First-principles data

wurtzite AlN (space group P63mc, #186), Zr substitutional on Al, charge -1, spin 1, about C3v symmetry, nucleus: Al with 4 N at 1.83 to 1.90 Å, 3.2 Å from the atom with the most spin, mean of 6 alike / HSE06 hybrid DFT / quadrupole coupling eQVzz/h of ²⁷Al: -3.87 MHz / field-gradient asymmetry η: 0.73 / net spin on the atom (in its Voronoi cell): 0.017 electrons / net s spin on the atom (in its PAW sphere): 0.002 electrons / net p spin on the atom (in its PAW sphere): 0.004 electrons / net d spin on the atom (in its PAW sphere): 0.002 electrons